AsRuSb [Pmn2_1]; r²SCAN+rVV10; G: 102 GPa; modulus of elasticity in tension: 249 GPa